Calculated properties

elementary step Ir(acac)(CO)2* → Ir(CH3C(O)CC(CH3)O)(CO)2* + H* on NH-precovered Ir(211) (7.7 NH/nm²), 1.82 nm² cell, acac: acetylacetonate / harmonic transition-state theory on optB88-vdW//rev-vdW-DF2 (remark: the same calculation in rev-vdW-DF2 missed its lab check on clean surfaces' barriers; the barrier may be far too high, as the path may not begin at the reactant's lowest pose; may be too fast, as any rise to the separated fragments isn't counted) / log10 of the reactive sticking probability at 300 °C, assuming no blocking by the layer: 0.0
the reaction HI* → H* + I* on Mo(110) precovered with 1.7 PhEt per nm², 1.75 nm² cell, PhEt: ethylbenzene / harmonic transition-state theory on rev-vdW-DF2 (remark: this method missed its lab check on clean surfaces' barriers; the search may have missed a lower arrangement of the layer; any barrier to entering the layer is left out; the saddle is mainly another motion than the bond's breaking) / log10 of the reactive sticking probability at 300 °C, assuming no blocking by the layer: 0.0
reaction Ru(cymene)(chd)* → Ru(chd)* + cymene* on Ru(10-15) precovered with 0.6 cymene per nm², 1.69 nm² cell, chd: 1,3-cyclohexadiene, cymene: p-cymene / harmonic transition-state theory on optB88-vdW//rev-vdW-DF2 (remark: the same calculation in rev-vdW-DF2 missed its lab check on clean surfaces' barriers; the barrier may be far too high, as the path may not begin at the reactant's lowest pose; the search may have missed a lower arrangement of the layer; may be too fast, as any rise to the separated fragments isn't counted) / log10 of the reactive sticking probability at 300 °C, assuming no blocking by the layer: 0.0
elementary step HCHO(ad) → HCO(ad) + H(ad) on acac-modified Rh(111) (ligand density 1.9 nm⁻²), 1.57 nm² cell, acac: acetylacetonate / harmonic transition-state theory on rev-vdW-DF2 (remark: this method missed its lab check on clean surfaces' barriers; any barrier to entering the layer is left out) / log10 of the reactive sticking probability at 300 °C, assuming no blocking by the layer: 0.0